Calculated properties

HSE predicts that Li₁₂Nb₄PO₁₃ (P1) has a theoretical energy gap between occupied and unoccupied states of 0.000 eV and a largest atomic spin magnetic moment of 0.135 μB. HSE06+D3(BJ) gives N substituting for O (next to 1 Se and 2 V) in H2VSeO5 (P-1) (1 in 20) a theoretical energy gap between occupied and unoccupied states of 1.552 eV, a total magnetization of the cell of 3 μB and a largest atomic spin magnetic moment of 0.814 μB. r2SCAN+D3(BJ) predicts that a neutral Ge vacancy (site 1 of 2) in Ge3SiC4 (P-6m2) (32-atom cell) has a theoretical energy gap between occupied and unoccupied states of 0.058 eV. r²SCAN gives a neutral arsenic vacancy (site 3 of 6) in In₇As₆Sb (P1) (28-atom host supercell) a theoretical energy gap between occupied and unoccupied states of 0.000 eV.